Simulation summary

Formula; Space group; Case; Theory; Result; experiment
Zn₂SSe; Pmc2₁; -; DFT-PBE; "lattice constant a 3.942 Å; lattice constant b 6.830 Å; lattice constant c 6.469 Å; density 4.610 g/cm³; mean distance to the nearest neighbour 2.389 Å; mean distance from Zn to its 4 nearest neighbours 2.419 Å"; -
GaTe; -; sheet, two layers, turned 180°, Te over a hollow; PBE+D3(BJ); "lattice constant a 4.083 Å; mean distance to the nearest neighbour 2.562 Å; height between the outermost atoms 13.21 Å; spacing of the two layers' centres 8.210 Å"; -
CoCu; P-3m1; -; DFT-PBE; "lattice constant a 2.518 Å; lattice constant c 8.327 Å; density 8.897 g/cm³; mean distance to the nearest neighbour 2.467 Å; mean distance from Co to its 12 nearest neighbours 2.507 Å"; -
rocksalt cadmium(II) oxide; -; -; DFT-PBEsol; "lattice constant a 4.690 Å; density 8.267 g/cm³; mean distance to the nearest neighbour 2.345 Å; mean distance from Cd to its 6 nearest neighbours 2.345 Å"; a = 4.695 Å (cubic), density = 8.15 g/cm³ (rock-salt)
tantalum(IV) sulfide (TaS₂); -; freestanding sheet, bilayer, one layer rotated by 180°, S directly above Ta; PBE+D3(BJ); "lattice constant a 3.307 Å; mean distance to the nearest neighbour 2.470 Å; height between the outermost atoms 9.178 Å; spacing of the two layers' centres 6.035 Å"; -
Si3GeSn2; Cm; -; DFT-PBEsol; "lattice constant a 13.70 Å; lattice constant b 4.070 Å; lattice constant c 5.850 Å; density 4.436 g/cm³; mean distance to the nearest neighbour 2.447 Å; β of the conventional cell 115.2 °"; -
indium monotelluride (InTe); -; freestanding sheet, two monolayers stacked with a 180° twist, tellurium above tellurium; PBE+D3(BJ); "lattice constant a 4.299 Å; mean distance to the nearest neighbour 2.822 Å; height between the outermost atoms 15.27 Å; spacing of the two layers' centres 9.649 Å"; -